According to MS-PBEl, a neutral Pt interstitial (Pt(i)) in Pt5GaP (space group P4/mmm) (supercell size: 28 atoms) has a D(E) averaged from about 0.4 eV below to about 0.4 eV above EF of 0.346 states/eV per atom.

At the optB88-vdW level, MoN (space group P31c) shows a D(E) averaged from about 0.4 eV below to about 0.4 eV above EF of 0.389 states/eV per atom.

According to vdW-DF, a Mo substitutional on In (Mo(In)) (11-fold site) in Pd2In3 (space group P-3m1) (site fraction 1/18) has a D(E) averaged from about 0.4 eV below to about 0.4 eV above EF of 0.393 states/eV per atom, a spin polarization near the Fermi level of 3.53 %, a total spin moment ms of the cell of 1.844 μB and a maximum spin magnetic moment on a single atom of 1.874 μB.

At the r2SCAN meta-GGA level, LaFeSi2 (space group P21/m) shows a D(E) averaged from about 0.4 eV below to about 0.4 eV above EF of 0.515 states/eV per atom.

At the mBEEF level, a neutral Nb vacancy (16-fold site) in Nb4SiC2 (space group Cmcm) (42-atom cell) shows a D(E) averaged from about 0.4 eV below to about 0.4 eV above EF of 0.383 states/eV per atom.

According to r2SCAN meta-GGA, a neutral Ti antisite on the Al site (Ti(Al)) in TiAl3 (space group P63/mmc) (supercell size: 48 atoms) has a D(E) averaged from about 0.4 eV below to about 0.4 eV above EF of 0.526 states/eV per atom.

At the r2SCAN+rVV10 level, Ag2TcI6 (space group R-3) shows a D(E) averaged from about 0.4 eV below to about 0.4 eV above EF of 0.834 states/eV per atom.

At the rev-vdW-DF2 level, a neutral Te-on-Pd antisite in TiPdTe4 (space group P-3m1) (24-atom cell) shows a D(E) averaged from about 0.4 eV below to about 0.4 eV above EF of 0.563 states/eV per atom.